First-principles data

crystal; space group; case; theory; remark; N(E) within ~0.2 eV of EF [states/eV per atom]
tetragonal Pd2Pt3; I4/mmm; (110) surface plane, 5.8 Å thick; r²SCAN+SOC; -; 1.576
tetragonal Ag4PdZn5; P4/mmm; -; r²SCAN; -; 0.287
orthorhombic AuSb2Sn; Cmmm; (100) surface plane, 5.9 Å thick; WC; doubtful; 0.498
tetragonal AsCaGeRu2; I4mm; (100) surface plane, 4.2 Å thick; r²SCAN+rVV10; -; 0.928
Cu6La2Sr; -; (10-10)-oriented film, thickness ≈ 13 Å, indexed as {11-20} in the underlying hexagonal cell; r²SCAN; -; 0.722
tetragonal Al4Co5W; P4/mmm; (101) surface plane, 10.9 Å thick; HSE06; -; 0.256
tetragonal Ge2HfTa2; P4/mbm; (100) surface plane, 13.9 Å thick; r²SCAN+SOC; -; 0.502
monoclinic Hf3S2Se6Ta; P2/m; two-dimensional crystal, 2L; rVV10; doubtful; 0.389